Calculated properties

Q: What does HSEsol give for I7PbScSn (Cm, #8)?
A: The calculated E_g is 2.49 eV.